Calculated properties

crystal & space group & system & theory & remark & phonon frequency (below which 50% of the heat is carried) [THz] & phonon mean free path (below which 50% of the heat is carried) [nm] \\
\hline
wurtzite ZnO & P63mc & interstitial As, charge +3, no free-carrier scattering, 1e20 defects/cm³, 300 K, relaxation-time approximation & r²SCAN + T-matrix and Boltzmann transport & this method missed its lab check on dopants that give free carriers; the defect's scattering is probably a little low; its structure depends on the supercell's size & 1.8 & 72 \\
rutile SnO$_2$ & P4$_2$/mnm, tetragonal & interstitial Ni atom, 300 K, defect conc. 1E20/cm3, q = +2, 2 unpaired e⁻, relaxation-time approx., excl. free-carrier scattering & PBEsol (partly with r²SCAN force constants) + T-matrix and Boltzmann transport & the same calculation in r2SCAN missed its lab check on dopants that give free carriers; the defect's scattering is probably a little low; leaves out scattering by the defect's spin or reorientation & 2.5 & 66 \\
wurtzite GaN & - & interstitial Zn atom, neutral defects, 1 × 10²⁰ cm⁻³, 300 K, RTA & r²SCAN + T-matrix and Boltzmann transport & this method missed its lab check & 1.8 & 1100 \\